HfTi2N3 [Immm], P substituting for N (site 2 of 2), 6.67% P
functional: DFT (PBE)
lattice parameter along the a axis: 3.112 Å
lattice parameter b: 4.436 Å
c: 9.385 Å
⟨d_NN⟩ (dopant site, 6-fold coordination): 2.373 Å
relative change in volume per atom: 3.994 %

PdAu [Pm-3m], (110) surface, 6.8 Å film
functional: DFT (PBE)
remark: doubtful
average DOS within approximately ±0.2 eV of the Fermi level: 0.821 states/eV per atom

Al₃PN₂ [Cmc2₁], (110) surface, 10.1 Å film
functional: DFT (PBE)
VBM depth below vacuum: 5.6 eV

WMo, (001) film, about 13 Å thick ({110} on the underlying cubic axes), with Ta for the outermost Mo
functional: WC
calculated band gap: 0.0 eV

lithium indium telluride [P3m1]
functional: PET-MAD-S 1.6 (machine-learned potential)
E_f: -0.7 eV/atom

fluorite-type lutetium dihydride, Ti at the Lu position, 1 in 8
functional: optB88-vdW
average DOS within approximately ±0.4 eV of the Fermi level: 0.222 states/eV per atom

PdCo₃Si₈ [Cmmm]
functional: DFT (PBE)
average DOS within approximately ±0.4 eV of the Fermi level: 0.262 states/eV per atom

anhydrite (CaSO4) [Cmcm]
functional: DFT (PBE)
calculated largest E_g near the Fermi energy: 6.258 eV
calculated energy of the lowest unoccupied state relative to the highest occupied state: 6.258 eV